{"formula": "AgBiCu2F8", "sg": "I422, #97", "case": "(001) surface plane, outermost layer half a layer of Cu, subsurface 4 F, from the bulk band edges", "xc": "HSE", "VBM depth below vacuum [eV]": 7.9}
{"formula": "orthorhombic LaGaO3", "case": "point defect O_i", "xc": "HSE", "remark": "further charges may be stable", "(0/2−) charge transition level above the VBM [eV]": 3.13, "(0/2−) charge transition level below the CBM [eV]": 2.29}
{"formula": "AsTe2", "sg": "P-3m1, #164", "xc": "r2SCAN+rVV10", "layer thickness d (between outermost atomic centres) [Å]": 3.55, "layer strain upon isolation from the bulk [%]": -9.1, "basal spacing of the crystal [Å]": 5.42, "shortest interlayer contact [Å]": 3.23}
{"formula": "Ga2AlSb3", "sg": "I-4m2, #119", "case": "point defect Va_Sb^{0}, Wyckoff position 2c at (0, 0.5, 0.25), Sb-rich limit", "xc": "r2SCAN+rVV10", "remark": "ends as Ga on Sb's site beside a vacancy of Ga", "ΔEf [eV]": 3.1}
{"formula": "InGaZnO4", "sg": "P2/m, #10", "case": "(Va_Zn–Hf_In) defect complex, atomically ordered alloy", "xc": "HSE", "remark": "the host may rearrange around Hf_In–v_Zn(+2); a lower state of Hf_In–v_Zn(+2) may be missing; shallow levels aren't counted", "highest stable q [e]": 2}
{"formula": "wurtzite-stannite Cu2CdGeS4", "case": "(120) surface plane, outermost layer Ge, subsurface CuS, from the bulk band edges", "xc": "HSE", "VBM depth below vacuum [eV]": 5.8}
{"formula": "Ti4IrAg", "sg": "P4/mmm, #123", "case": "(100) surface plane, outermost layer Ti2Ag, subsurface Ti2Ir", "xc": "r²SCAN", "vacuum work function [eV]": 3.7}
{"formula": "alpha-AlF3", "case": "(10-14) surface plane, outermost layer F, subsurface AlF, from the bulk band edges", "xc": "HSE", "VBM depth below vacuum [eV]": 14.2}
{"formula": "CaHfTi2O7", "sg": "P-1, #2", "case": "point defect Co_Hf, 2i site at (0.5, 0.76, 0.97)", "xc": "r2SCAN with HSE06 band edges", "remark": "further charges may be stable", "zero-phonon energy for electron capture at a centre of charge -1 [eV]": 2.46, "relaxation energy for electron capture in charge state -1 [eV]": 1.05, "mean phonon energy of the q → q − 1 electron-capture transition with q = -1 [meV]": 62, "classical barrier for nonradiative electron capture in the -1 charge state [eV]": 0.47, "photoluminescence peak energy for radiative recombination of a conduction-band electron with the defect in charge state -1 [eV]": 1.41, "300 K emission peak width (FWHM) for capture of a CBM electron by the -1 charge state [eV]": 0.66}
{"formula": "Si2.667Ge0.333N4", "sg": "P63/m, #176", "case": "random mixed crystal", "xc": "r²SCAN", "enthalpy of mixing [meV/atom]": 3.5, "regular-solution interaction parameter [eV per shared site]": 0.083, "density [g/cc]": 3.47, "departure of the cell volume from Vegard's law (positive if larger) [%]": -0.1}
{"formula": "Y2S3", "sg": "Pnma, #62", "case": "(101) surface plane, outermost layer S, subsurface S and YS", "xc": "r²SCAN", "surface energy per unit area [J/m^2]": 0.8}
{"formula": "ScRhTe", "sg": "F-43m, #216", "case": "(111) surface plane, outermost layer Sc, subsurface Rh", "xc": "r²SCAN", "vacuum work function [eV]": 3.4}
{"formula": "α-Sr3(PO4)2", "case": "(10-11) surface plane, outermost layer half a layer of Sr, subsurface Sr and O, from the bulk band edges", "xc": "r²SCAN", "electron affinity χ [eV]": -1.7}
{"formula": "YAgTeS", "sg": "R-3m, #166", "case": "(10-14) surface plane, outermost layer S, subsurface Ag", "xc": "r2SCAN+rVV10", "surface energy per unit area [J/m^2]": 0.5}
{"formula": "Li7NbO6", "sg": "R3", "case": "neutral Li vacancy, site 9b at 0.02 0.73 0.56, Li-rich", "xc": "r²SCAN", "ΔEf [eV]": 4.1}
{"formula": "polar orthorhombic ZrO2", "case": "point defect Gd_Zr", "xc": "r2SCAN with HSE06 band edges", "non-4f unpaired-electron count for net charge +1": 0.00, "non-4f unpaired-electron count for net charge 0": 1, "non-4f unpaired-electron count for net charge -1": 0.00}
{"formula": "double perovskite Sr2NdTaO6", "case": "point defect Li_Sr", "xc": "DD-RSH-CAM", "remark": "further charges may be stable; 4f levels left out", "(+/−) charge transition level above the VBM [eV]": 1.84, "(+/−) charge transition level below the CBM [eV]": 4.80}
{"formula": "TlI", "sg": "Cmcm, #63", "case": "(001) surface plane, outermost layer half a layer of TlI, subsurface TlI, from the bulk band edges", "xc": "r2SCAN+rVV10", "electron affinity χ [eV]": 3.3, "experiment": "TlI (Cmcm): electron affinity 3 eV"}
{"formula": "monoclinic CsSnCl3", "sg": "P21/c", "case": "(001) surface, ending in Cl over Sn", "xc": "r2SCAN+rVV10", "surface energy per unit area [J/m^2]": 0.1}
{"formula": "CdInPS", "sg": "R3m, #160", "case": "point defect Y_Cd, growth conditions giving the lowest defect formation energy", "xc": "r2SCAN+rVV10 with HSE06 band edges", "formation energy in the +1 charge state with the Fermi level at the valence band maximum [eV]": 0.26, "formation energy in the 0 charge state with the Fermi level at the valence band maximum [eV]": 1.83}
{"formula": "C4H14CdCl4N2", "sg": "P21/c", "case": "(011) surface, ending in HCl over H, from the bulk band edges", "xc": "HSE", "electron affinity χ [eV]": 2.2}
{"formula": "Tb3WO6(BO3)", "sg": "P63, #173", "case": "point defect Ce_Tb, growth conditions giving the lowest defect formation energy", "xc": "r2SCAN with HSE06 band edges", "remark": "further charges may be stable", "formation energy for EF in the middle of the band gap [eV]": -0.53}
{"formula": "beta-Si3N4", "sg": "P63/m", "case": "Al on Si's site next to interstitial O", "xc": "r²SCAN", "(0/−) charge transition level above the VBM [eV]": 0.26}
{"formula": "Sn0.359W0.641S2", "sg": "R3m, #160", "case": "random mixed crystal", "xc": "HSE", "remark": "The semilocal gap was 0.05 eV narrower at other k-points than at the end members' valleys, so the gap is too wide by about that", "calculated electronic band gap [eV]": 0.2}
{"formula": "anhydrite (CaSO4)", "sg": "Cmcm, #63", "case": "point defect Cl_O, Wyckoff position 8g (0.17, 0.51, 0.25)", "xc": "r2SCAN with HSE06 band edges", "number of unpaired spins in charge state +1": 0.00, "number of unpaired spins in charge state 0": 1, "number of unpaired spins in charge state -1": 0.00}
{"formula": "AgCuInGaTe4", "sg": "I-4", "case": "Sn on In's site", "xc": "r2SCAN+rVV10 with HSE06 band edges", "emission FWHM at 300 K for hole capture in charge state 0 [eV]": 0.21}
{"formula": "C15 ScAl2", "sg": "Fd-3m, #227", "case": "(110) surface plane, outermost layer half a layer of Al, subsurface ScAl", "xc": "r²SCAN", "vacuum work function [eV]": 4.2}
{"formula": "SrBiO3", "sg": "P21/c", "xc": "r²SCAN", "ΔEf [eV atom⁻¹]": -2.0}
{"formula": "K2PO3F", "sg": "Pnma, #62", "case": "(101) surface plane, outermost layer 2 O, subsurface K", "xc": "r²SCAN", "surface energy per unit area [J/m^2]": 0.4}
{"formula": "monoclinic SrNb2O6", "xc": "r²SCAN", "ΔEf [eV atom⁻¹]": -3.1}
{"formula": "Sc0.267Pb0.733S", "sg": "Fm-3m, #225", "case": "random mixed crystal", "xc": "r2SCAN+rVV10", "remark": "The cell didn't keep the structure that is given, since its atoms moved up to 1.2 Å from their sites and it was strained by 10%, so its values are those of a distorted form", "⟨Pb–S⟩ bond length [Å]": 3.13, "⟨Sc–S⟩ bond length [Å]": 2.65}
{"formula": "LaRhC2", "sg": "P41", "case": "(001) surface, ending in half a plane of La over Rh and, on the other side, ending in half a plane of La over C", "xc": "r²SCAN", "average surface energy [J/m^2]": 1.87, "mean tensile surface stress averaged over in-plane directions [N/m]": 0.1}